[r²SCAN+rVV10] HF-adsorbed a-InGaZnO4 (6.0 HF/nm², initially bare surface), surface area of 1.16 nm² per cell (remark: a rebuilt layer, which a real surface needn't reach; from a provisional projection; one patch of a glass that a learned potential made): average ICOHP of the H-O bonds for added H coordinated to 1 O = -9.22 eV, mean hydrogen–oxygen bond order (ICOBI) for added hydrogen bound to 1 O = 0.77